Computed values

| Compound | Functional | Remark | Segregation energy referenced to the identical defect in bulk RhAl (negative values favor segregation) [eV] |
|---|---|---|---|
| migration of the rhodium self-interstitial along the Σ3 (112) symmetric grain boundary ([1-10] tilt axis) in CsCl-type RhAl | RPBE | not checked against measurements | -2.13 |